First-principles data

FeIr<sub>4</sub>Zn, slab model of the (110) surface, thickness ≈ 8 Å, Mn substituted for the outermost Fe / GGA-PBEsol / mean distance to the nearest neighbour 2.584 Å / height between the outermost atoms 6.130 Å / distance from a replaced site to the nearest atom of the rest of the film 2.592 Å
CsYbI<sub>3</sub>(001) surface [Pnma, No. 62], film thickness 12.5 Å / GGA-PBEsol / mean distance to the nearest neighbour 3.167 Å / distance between the film's outermost nuclei 11.71 Å / shortest distance between two atoms 2.943 Å
Pb<sub>3</sub>Sn<sub>2</sub>S<sub>4</sub>Se(100) surface [I4mm, No. 107], film thickness 6.2 Å / HSE06 hybrid DFT / mean distance to the nearest neighbour 2.616 Å / distance between the film's outermost nuclei 4.071 Å / shortest distance between two atoms 2.391 Å
ScRu<sub>2</sub>Ga<sub>2</sub>(100) surface [P4/mbm, No. 127], film thickness 10.6 Å / r2SCAN meta-GGA / mean distance to the nearest neighbour 2.545 Å / distance between the film's outermost nuclei 9.333 Å / shortest distance between two atoms 2.445 Å
CaLaAuZn(110) surface [F-43m, No. 216], film thickness 10.3 Å / r2SCAN meta-GGA / mean distance to the nearest neighbour 3.032 Å / distance between the film's outermost nuclei 8.038 Å / shortest distance between two atoms 2.934 Å
B2 CaHg(110) surface, film thickness 15.8 Å / r2SCAN meta-GGA / mean distance to the nearest neighbour 3.222 Å / distance between the film's outermost nuclei 13.37 Å / shortest distance between two atoms 3.187 Å
Sc<sub>4</sub>CN(010) surface [C2/m, No. 12], film thickness 6.5 Å / r2SCAN meta-GGA / mean distance to the nearest neighbour 2.107 Å / distance between the film's outermost nuclei 4.855 Å / shortest distance between two atoms 2.034 Å
LaRhBN(001) surface [P4/nmm, No. 129], film thickness 14.9 Å / r2SCAN meta-GGA / mean distance to the nearest neighbour 1.936 Å / distance between the film's outermost nuclei 12.55 Å / shortest distance between two atoms 1.440 Å
TlF [Pmmn], (010) surface, 8.9 Å film / HSE06 hybrid DFT / mean distance to the nearest neighbour 2.462 Å / distance between the film's outermost nuclei 6.434 Å / shortest distance between two atoms 2.454 Å
TaMoS2Se2 [P2/m], sheet, 3 layers / r2SCAN+D3(BJ) / mean distance to the nearest neighbour 2.466 Å / height between the outermost atoms 15.80 Å / mean spacing of the layers 6.289 Å
MgCuP(110) surface [F-43m, No. 216], film thickness 4.1 Å / HSE06 hybrid DFT / mean distance to the nearest neighbour 2.433 Å / distance between the film's outermost nuclei 2.054 Å / shortest distance between two atoms 2.393 Å
hexagonal close-packed Sn(11-20) surface, film thickness 10.1 Å / r2SCAN meta-GGA / mean distance to the nearest neighbour 3.125 Å / distance between the film's outermost nuclei 7.767 Å / shortest distance between two atoms 3.075 Å